Simulation summary

When Al4In5P9 (I-4m2, tetragonal) (bands: hse06, direction: slowest, kelvin: 300, field: 100, length: 50) is calculated with ensemble Monte Carlo (on r2SCAN's valleys corrected by HSE06) (remark: with couplings borrowed from higher states), the electron drift mobility along the applied field from Monte Carlo simulation (slowest direction) is 270 cm²/Vs.

When BeB2Se4 (I-4, tetragonal) (bands: hse06, direction: slowest, kelvin: 300, field: 100, length: 50) is calculated with ensemble Monte Carlo (on r2SCAN's valleys corrected by HSE06), the electron drift mobility along the applied field from Monte Carlo simulation (slowest direction) is 590 cm²/Vs.